Compound	System	Theory	Remark	Binding energy of the Ti 2p3/2 photoemission line (zero at the Fermi level, calibrated using one measured line) [eV]
bare TiN(100)	surface Ti atom (bonded to 5 N, and to O of the adsorbate; 0.1 Å below the adsorbate-free surface's top heavy atom; one of 2 alike) beside intact adsorbed hexafluoroacetylacetone (enol), coverage 0.86 per nm²	RPBE ΔSCF on r²SCAN+rVV10 geometries	its lab check passed, but had no case like this; its calibration, in a metal, may not carry over; at best metastable, as a reacted form is lower	454.98